Calculated properties

formula  symmetry  functional  hole effective mass (harmonic mean over directions) [mₑ]
hexagonal TiSiC₂  P6₃mc, #186  DFT (PBE)  0.690